DFT results

1. quartz (silica) (P3₂21), lead-on-silicon substitution, charge +1, spin 1/2, about C1 symmetry, nucleus: O with 1 Si at 1.70 Å and 1 Pb at 2.21 Å, with the most spin: r²SCAN on HSE06 geometries (remark: HSE06, which gave the structure, may spread the hole too far; in a test radical the isotropic part was over 25% off the all-electron value) ¹⁷O hyperfine coupling (Axx + Ayy + Azz)/3 -75.4 MHz, anisotropic ¹⁷O hyperfine coupling constant b (A∥ = a + 2b) -101 MHz